Calculations on the etch step (*O)2SiF2 + HF(g) → (*O)SiF3 + *OH (HF breaking the Si-O back bond; once the site has reacted with 1 HF) on amorphous SiO2 with a surface F coverage of 4.1 nm⁻² (at the Si that starts bonded to F at 1.56, F at 1.57, O at 1.60 and O at 1.60 Å, whose 1.60 Å bond breaks, 1.45 nm² cell) with HSE06-D3(BJ)//r2SCAN+rVV10 (remark: r2SCAN+rVV10 missed its lab check on barriers; one patch of a glass that a learned potential made; one site of one small amorphous model; the surface is metastable, as it has a lower form) yield an activation energy E_a with respect to the adsorbed reactant state of 1.19 eV, a ΔE‡ measured from the separated reactants of 0.88 eV, an activation energy of the reverse reaction of 1.21 eV and an overall energy barrier (largest rise from any state to a later one) of 1.19 eV.
Calculations on the elementary step SiH(CH3)3* → SiH(CH3)2* + CH3* on Ir(111) at an Si precoverage of 7.8 nm⁻² (1.03 nm² cell) with harmonic transition-state theory on RPBE//rev-vdW-DF2 (remark: may be too fast, as any rise to the separated fragments isn't counted; the reactant is unbound in this method, so this means little) yield a log10 of the forward rate constant in s⁻¹ at 200 °C of -2.9, a log10 of the forward rate constant in s⁻¹ at 300 °C of -0.3 and a log10 of the forward rate constant in s⁻¹ at 400 °C of 1.5.
Calculations on Au on Ga's site in zinc-blende GaAs in F-43m (net spin 1 μB at charge -1 and 0 μB at charge -2) with r2SCAN meta-GGA yield a mass-weighted atomic displacement between the relaxed -1 and -2 charge states of 2.20 amu^½ Å and a largest atomic displacement between the -1 and -2 charge states of 0.07 Å.
Calculations on the complexation equilibrium [VO(H2O)5]²⁺ + NO3⁻ ⇌ [VO(NO3)(H2O)4]⁺ + H2O in water (ligand, in any protonation state: nitrate) with ωB97M-V/C-PCM//B3LYP-D4 with no outer waters (remark: the same calculation in ωB97M-V/SMD missed its lab check) yield a log10 K_assoc at T = 25 °C of 7.0.
Calculations on a single F atom on a pristine freestanding 1H-WSe2 monolayer (at the transition state for passing through) with r2SCAN+rVV10 yield a d_⊥ from the sheet midplane of 1.56 Å, a net Bader charge of fluorine of -0.77 e, a magnetic moment in the PAW sphere of F of 0.08 Bohr magnetons, a distance from the guest F to the nearest Se atom in the sheet of 2.27 Å, a distance from the guest F to the nearest W atom in the sheet of 2.46 Å and a largest atomic shift in the 2D host lattice of 0.38 Å.
Calculations on gaseous SiH(OEt)3 (name: triethoxysilane) with binary-encounter-Bethe (BEB) theory on Hartree-Fock orbitals with an ωB97M-V threshold (remark: this method missed its lab check) yield a maximum total electron ionization cross section σ_max of 22.6 Å².
Calculations on As at the Σ3 (111)[1-10] symmetric tilt grain boundary in bcc Mo (one solute atom per 0.69 nm²) with DFT (PBEsol) (remark: the same calculation in r2SCAN missed its lab check) yield an energy change on moving the solute from a substitutional site in bulk Mo to the most stable segregation site of -1.09 eV.
Calculations on substitutional Ni on the Zr site in monoclinic zirconium dioxide in #14 (net spin 2 μB at charge +2 and 1 μB at charge +1, in a metastable form at charge +2) with DD-r2SCAN (remark: the same atoms are lower as another defect; such values missed their lab check) yield an effective mode energy in charge state +2, one-dimensional +2/+1 configuration coordinate of 33 meV, a reorganisation energy λ for q = +1, starting at the q = +2 equilibrium geometry of 1.33 eV, a HR factor, q = +1, starting at the q = +2 geometry of 32, an effective mode energy in charge state +1, one-dimensional +2/+1 configuration coordinate of 37 meV and an emission bandwidth at 0 K for electron capture by a center of charge +2 of 0.58 eV.
Calculations on the splitting of adsorbed Si2H6 into adsorbed SiH3SiH2 and one hydrogen adatom on the silicon-terminated (210) face of TiSi (axis lengths b < c < a) with optB88-vdW//rev-vdW-DF2 (remark: the same calculation in rev-vdW-DF2 missed its lab check; an adsorbate has partly split; the barrier may be far too high, as the path may not begin at the reactant's lowest pose; no saddle, as the path falls straight to the products) yield a proposed-path barrier height above the adsorbed initial state of 0.40 eV.
Calculations on La_Si point defect close to the interface of amorphous La2O3 on amorphous SiO2 (2.7 Å into the amorphous SiO2 from interface 1, at a site bonded to 4 O) with HSE06 hybrid DFT (remark: one site in one model; shallow levels aren't counted; includes a wider rearrangement of the stack) yield a lowest-formation-energy charge state across the whole amorphous La2O3 band gap of -1 e.
With HSE06 hybrid DFT, we obtain for substitutional H on the As site in tetragonal Al2SbAs in #115 (an ordered alloy, with the pure elements as reservoirs) (remark: not checked against measurements) a midgap formation energy of 3.40 eV, a thermodynamically stable charge state at E_F = E_VBM + E_g/2 of 0.00 e, a formation energy at the VBM for charge state 0 of 3.40 eV and a formation energy at the VBM for charge state -2 of 5.98 eV.
Calculations on a recoiling O atom in HfO2 (monoclinic baddeleyite structure, axes a < b < c, β = 99°, bonded to 3 Hf, 192-atom cell at 0 K, kicked about 3° off [010], 40° from pointing at a bonded neighbour, on a line that passes 1.2 Å from the O atom 2.5 Å ahead) with r2SCAN molecular dynamics yield a max. KE of any other atom (E_PKA = 11.9 eV) of 1.0 eV, a max. KE of any other atom (E_PKA = 14.3 eV) of 1.5 eV, a max. KE of any other atom (E_PKA = 17.2 eV) of 2.4 eV, a max. KE of any other atom (E_PKA = 20.6 eV) of 3.2 eV, a max. KE of any other atom (E_PKA = 22.6 eV) of 4.8 eV and a max. KE of any other atom (E_PKA = 24.8 eV) of 7.2 eV.
Calculations on the band of the Ga-O stretch of OH bonded to Ga and In (2 modes per cell) at the reacting site after the step O-GaMe2* + H2O → O-GaMe(OH)* + CH4 (earlier: GaMe3 binds at O-H and loses Me as CH4) on amorphous InGaZnO4 slab bearing 6.9 OH per square nanometer of surface (1.2 nm² cell) with DFT (PBEsol) (remark: such values missed their lab check in r2SCAN+rVV10; one small patch, and a learned potential made the glass; the product may have lower forms) yield an intensity-weighted mean harmonic frequency of 515 1/cm.
Calculations on the reaction Si-O + CH3OH → Si-OCH3 + H-O of one molecule with one Si-O bond in glassy HfSiO4 (at one 1.6 Å bond picked for a low transition state, with the attacked Si bonded to 4 O, and the leaving O to 2 Si at an angle of 130° to the bond) with PBE0-D3(BJ) on r2SCAN+rVV10 geometries (remark: a learned potential made the glass; the molecule splits at another bond first; the attacked bond doesn't fully break) yield a calculated product-state energy gap of the cell at the Gamma point of 6.85 eV.
With rev-vdW-DF2, we obtain for substitutional Rh at a site 0.3 Å below the Ru(10-11) surface (remark: this method missed its lab check on pure metals) an energy to replace one ruthenium atom with rhodium using the elemental solids as reservoirs of -0.38 eV and an E_seg (vs. equivalent site 4.4 Å deep, negative when this site is preferred) of -0.35 eV.
With r2SCAN meta-GGA, we obtain for the complex formed by substitutional Al on the Ge site and substitutional P on the Ge site in hexagonal germania (charge 0, C1 symmetry, local vibrational mode: the 9th highest of 12, in a phonon gap) a modal KE fraction (O neighbour, 1.74 Å from defect Al) of 0.06 and a kinetic energy distribution (KED) fraction for the Al atom in the defect of 0.06.
Calculations on the complex formed by substitutional Mo on the In site and substitutional Si on the In site in bixbyite indium(III) oxide in #206 (charge +2, spin 1, on the In site with 6 O at a mean 2.19 Å and the In site with 6 O at a mean 2.19 Å, about C1 symmetry, nucleus: In with 6 O at 2.11 to 2.35 Å, 3.42 Å from the atom with the most spin) with r2SCAN on HSE06 geometries yield a ¹¹⁵In nuclear quadrupole coupling constant of 210 MHz and an integrated spin magnetization in the atom's Voronoi volume of 0.008 electrons.
With optB88-vdW//rev-vdW-DF2, we obtain for dissociation of adsorbed MoO2 into MoO* and O* on Si-terminated Mo5Si3(110) (remark: this method puts whole depositions too far uphill) a Δ_rE for separately adsorbed species of -0.22 eV.
With binary-encounter-Bethe (BEB) theory on Hartree-Fock orbitals with an ωB97M-V threshold, we obtain for gaseous CoFCl2 (name: dichlorofluorocobalt) (remark: not checked against measurements) a total cross section for ionization by electron impact at 12 eV of 0.00225 Å².
Calculations on an O atom (bonded to 2 In and 1 Ga; 3.01 Å from the defect) at an O vacancy (charge +2; the missing O was bonded to 4 In; nearest metals In at 2.3 Å, In at 2.5 Å, In at 2.5 Å, In at 3.1 Å and In at 3.6 Å) in non-crystalline In–Ga–Zn oxide with [In]:[Ga]:[Zn] = 10:1:1 with r2SCAN meta-GGA (remark: not checked against measurements; a learned potential made the glass; without the cell's charged background, about 0.2 eV higher per unit of positive charge; with the core hole its sign may differ) yield an initial-state O 1s core-level shift (CLS) from the mean O binding energy in the defect-free film of 0.35 eV and an initial-state O 1s core-level shift (CLS) from the same atom's binding energy in the pristine structure of 0.42 eV.
Calculations on the complex formed by substitutional Al and substitutional Ga in diamond-cubic germanium in #227 (net spin 1 μB at charge -1 and 0 μB at charge -2) with HISS (remark: the pair isn't bound at some charges; from an extrapolated curve; such barriers missed their lab check, and real ones can be far lower) yield an activation barrier for capture of an electron at charge -1, Marcus model of 0.27 eV, a classical barrier for hole capture at charge state -2 (configuration-coordinate diagram) of 0.10 eV and a Marcus hole-capture barrier, q = -2 of 0.05 eV.
With DD-PBE0 + transition-state theory with r2SCAN prefactors, we obtain for O-site vacancy in 1:5 Ga:Zn amorphous oxide (cation atomic ratio) (mean over sites) (remark: a learned potential made the glass; not checked against measurements; in r2SCAN it would probably ionise first at most sites; a larger cell would probably lower r2SCAN's barrier at most sites) a base-10 logarithm of the transition-state-theory rate (per second) for the lowest-barrier vacancy hop, q = 0, 100 °C of -9.5, a base-10 logarithm of the transition-state-theory rate (per second) for the lowest-barrier vacancy hop, q = 0, 250 °C of -2.8 and a base-10 logarithm of the transition-state-theory rate (per second) for the lowest-barrier vacancy hop, q = 0, 400 °C of 0.9.
With r2SCAN+rVV10, we obtain for the etch step (*N)2(*NH)Si(OH) + H2O(g) → (*N)(*NH)Si(OH)2 + *NH (H2O breaking the Si-N back bond (to *N)) on amorphous Si3N4 with 4.3 NH2 and 4.3 NH per nm² (at the Si that starts bonded to O at 1.64, N at 1.71, N at 1.79 and N at 1.86 Å, whose 1.86 Å bond breaks, 1.16 nm² cell) (remark: this method missed its lab check on barriers; a higher saddle may lie on the way; its edge-sharing tetrahedra may be unusually reactive; one patch of a glass that a learned potential made; one site of one small amorphous model; the surface is metastable, as it has a lower form) an activation energy E_a with respect to the adsorbed reactant state of 1.55 eV, a ΔE‡ measured from the separated reactants of 0.78 eV and an activation energy of the reverse reaction of 2.72 eV.
With DFT (PBEsol), we obtain for a hafnium adatom on silver (100) (remark: the same calculation in r2SCAN+rVV10 missed its lab check on metal adatoms) an adsorption energy relative to the free atom (negative = bound) of -4.169 eV.